* 4H-SiC with SiO2 films on its polar faces, Si atom (bonded to 4 C at 1.88 to 1.97 Å; bonded to the added C; 0.7 Å into the 4H-SiC from the interface at the Si face (0001) of 4H-SiC) at interstitial C (charge 0; 1.0 Å into the amorphous SiO2 from the interface at the Si face (0001) of 4H-SiC) in a stack: HSE06 ΔSCF (remark: atoms' shifts narrowly missed their lab check; one small model of the interface; a bond of the stack has broken; the frozen core made Si's shifts 12% too large in test molecules) Si 2p CLS vs. the mean BE inside defect-free 4H-SiC 0.19 eV
* SiF_ads → F_ads + Si_ads on the (110) surface of tungsten: harmonic transition-state theory on r2SCAN+rVV10//rev-vdW-DF2 (remark: the same calculation in rev-vdW-DF2 missed its lab check on barriers) log10 of the forward rate constant in s⁻¹ at 200 °C 0.9, log10 of the forward rate constant in s⁻¹ at 300 °C 2.9, log10 of the forward rate constant in s⁻¹ at 400 °C 4.4, log10 of the reverse rate coefficient in s⁻¹ per surface site at 300 °C, for unit coverages of the reacting species 5.5
* WC (P-6m2, no. 187), freestanding 0.44 nm (11-20) film, d = 3 ML, current parallel to [0001], T = 300 K: PBEsol on rescaled r2SCAN geometries (remark: not checked against measurements; functionals differ widely on its moments) ballistic conductance per unit width G/W 7.29 G₀/nm, Sharvin conductance per unit area 1.30 ×10¹⁵ S/m², per-area ballistic conductance ratio (G/A)/(G/A)_bulk 5.29, CRTA conductivity divided by the bulk value at identical τ 3.88
* Al3Ni (Pnma), 0.2 at.% excess Al: RPBE + transition-state theory with r2SCAN vibrations (remark: the same calculation in r2SCAN missed its lab check on diffusion in compounds; leaves out a mechanism that could be faster; a lower path may exist) Ea of Ni net-transport diffusivity (not tracer) at 300 °C, ∥ c 2.37 eV, log₁₀ of the c-axis Ni diffusivity for net mass transport (not the tracer diffusivity) in cm²/s at 100 °C -34.2, log₁₀ of the c-axis Ni diffusivity for net mass transport (not the tracer diffusivity) in cm²/s at 300 °C -23.1, log₁₀ of the c-axis Ni diffusivity for net mass transport (not the tracer diffusivity) in cm²/s at 400 °C -20.0
* gas-phase dissociative ionization e⁻ + Ta(NtBu)(NEtMe)3 → Ta(NEtMe)3⁺ + NtBu + 2 e⁻: r2SCAN-D4//ωB97X-D3(BJ) (remark: not checked against measurements) 0 K thermochemical limit for the reaction 10.72 eV
* amorphous In-Ga-O with In:Ga = 1:1, undefected host, quenched structure no. 3: HSE06 ΔSCF on r2SCAN geometries (remark: such values missed their lab check; a learned potential made the glass) change in the mean O 1s − In 3d binding energy difference relative to crystalline In2O3 0.01 eV, change in the average O 1s − Ga 2p binding energy difference relative to crystalline β-Ga2O3 -0.16 eV
* amorphous InGaZnO4 (a-InGaZnO4), Zn atom (bonded to 4 O; 3.42 Å from the defect) at interstitial H (charge +1; as a hydroxyl; nearest metals Zn at 2.3 Å, Ga at 2.5 Å, Zn at 2.6 Å, Ga at 2.7 Å and Zn at 3.4 Å): LAK on r2SCAN geometries (remark: such values missed their lab check; a learned potential made the glass) ⁶⁷Zn NQCC (C_Q) 32.9 MHz
* amorphous Si3N4 with 4.3 NH2 and 4.3 NH per nm², reaction N-H* + ZrCp(NMe2)3 → N-Zr(C5H5)(NMe2)2* + HNMe2 (ZrCp(NMe2)3 = (cyclopentadienyl)tris(dimethylamido)zirconium), 1.16 nm² cell: ωB97M-V//r2SCAN+rVV10 (remark: r2SCAN+rVV10 missed its lab check on barriers; its edge-sharing tetrahedra may be unusually reactive; one patch of a glass that a learned potential made; the slab has a lower form) activation barrier relative to the adsorbed state 0.58 eV, apparent barrier (transition state vs. separated reactants) -0.64 eV